Simulation summary

Q: What does DD-PBE0 on HSE06 geometries give for N in an interstitial position in monoclinic ZrO₂ [P2₁/c] (charge +2, spin 1/2, about C1 symmetry, nucleus: O with 3 Zr at 2.04 to 2.15 Å, 2.56 Å from the atom with the most spin)?
A: The isotropic ¹⁷O HFCC is -3.70 MHz, the uniaxial hyperfine constant b of the oxygen-17 nucleus (A∥ = a + 2b) is -1.79 MHz, the nuclear quadrupole coupling constant of ¹⁷O is -0.76 MHz and the spin density integrated over the atom's Voronoi cell is 0.009 electrons.